Computed values

With DFT-PBEsol, we obtain for the (11-20) surface of CoFe (R-3m) (6.2 Å film) (remark: doubtful) a density of electronic states g(E) within roughly 0.2 eV on either side of the Fermi level of 1.203 states/eV per atom and a spin polarization around the Fermi energy of -73.78 %.

Calculations on NbVC (P21/m) with optB88-vdW yield a density of electronic states g(E) within roughly 0.2 eV on either side of the Fermi level of 0.577 states/eV per atom.